## α-Ga2O3 (R-3c) with Ta on 1.56% of the Ga sites (6.5×10²⁰ cm⁻³), periodic array of neutral dopants, at the undoped r2SCAN lattice, site symmetry 1, no spin-orbit coupling
LAK on r2SCAN geometries results
remark: not checked against measurements; another form is close in energy, and other methods may prefer it
first moment of the lowest majority-spin Ta d conduction-band level above the VBM: 3.98 eV
lowest majority-spin conduction-band Ta d level, bottom relative to E_VBM: 3.98 eV
majority-spin lowest Ta d band top in the conduction band, referenced to the valence band maximum: 3.98 eV
occupancy f of the lowest Ta-d level in the CB (majority spin): 100 %
percentage of the lowest majority-spin Ta d level in the conduction band residing on Ta: 77 %